First-principles data

CHC* on tetragonal MoSi₂(110) (Mo/Si termination) by rev-vdW-DF2 (remark: this method missed its lab check) => formation energy (against CH4(g) and H2(g)) 2.66 eV
hydrogen-free silicon oxycarbide glass with 9 atomic percent carbon (simulated as Si₄₂C₁₀O₆₄), reaction Si-O + H2S → Si-SH + H-O of one molecule with one Si-O bond, search over bonds of this kind, lowest result by PBE0-D3(BJ) on r2SCAN+rVV10 geometries (remark: the same calculation in r2SCAN+rVV10 missed its lab check on reaction energies; the glass is a bond-switching model) => reaction energy (from the free gas and the empty glass, negative if favourable) -1.10 eV
bare wurtzite ZnO(10-10), reaction AlCl3 → AlCl2* + Cl* (dissociative adsorption), periodic cell with a 1.34 nm² cross section by transition-state theory on RPBE//r2SCAN+rVV10 (remark: r2SCAN+rVV10 missed its lab check on barriers) => log10 of the rate constant of crossing the barrier in s⁻¹ (from the adsorbed state, 100 °C) 10.4, log10 of the rate constant of crossing the barrier in s⁻¹ (from the adsorbed state, 200 °C) 10.9, log10 of the rate constant of crossing the barrier in s⁻¹ (from the adsorbed state, 300 °C) 11.3, log10 of the rate constant of crossing the barrier in s⁻¹ (from the adsorbed state, 400 °C) 11.5
a-SiO₂ surface at a coverage of 4.1 OH/nm², band of the O-H stretch of hydrogen-bonded OH bonded to Mo and Si (one mode per cell) at the reacting site before the step O-H* + O-MoOCl3* → (O)2MoOCl2* + HCl (earlier: MoOCl4 binds at O-H and loses Cl as HCl), lateral cell size 1.5 nm² by DFT-PBEsol (remark: one small patch, and a learned potential made the glass) => mean length of the stretching bonds 0.994 Å